Calculated properties

Crystal; Theory; Remark; Allen-Feldman thermal conductivity at 300 K [W/(m K)]; Thermal diffusivity at 300 K [mm²/s]
a-Zr0.67Sc0.21Hf0.12O0.776N0.746; r²SCAN+rVV10; "a learned potential made the glass; this method failed its lab check; its conductivities tend to be low"; 0.958; 0.401
a-Ge29Sb19Te23Se29; r²SCAN+rVV10; "a learned potential made the glass; this method failed its lab check; its conductivities tend to be low"; 0.158; 0.120
amorphous Ge25Sb14Ga6Se55; r²SCAN+rVV10; "a learned potential made the glass; this method failed its lab check; its conductivities tend to be low"; 0.177; 0.126
amorphous C85H15 at 2.180 g/cm³; r²SCAN+rVV10; "a learned potential made the glass; this method failed its lab check; its conductivities tend to be low"; 1.56; 0.892
amorphous 49.1ZrO2·13.8La2O3·25.2SiO2·11.9Y2O3; r²SCAN+rVV10; "a learned potential made the glass; this method failed its lab check; its conductivities tend to be low"; 0.806; 0.353
amorphous 80TeO2-20Li2O (mol%); r²SCAN+rVV10; "a learned potential made the glass; this method failed its lab check; its conductivities tend to be low"; 0.515; 0.239
a-As13Se58S29; r²SCAN+rVV10; "a learned potential made the glass; this method failed its lab check; its conductivities tend to be low"; 0.130; 0.101
amorphous 47.7SiO2·36MgO·16.3Al2O3; r²SCAN+rVV10; "a learned potential made the glass; this method failed its lab check; its conductivities tend to be low"; 1.13; 0.517